First-principles data

1. (001) tetragonal Co4Ge6Hf surface in #121, 12.8 Å film: r²SCAN+rVV10 near-Fermi-level density of states (DOS, window half-width ≈ 0.2 eV) 0.414 states/eV per atom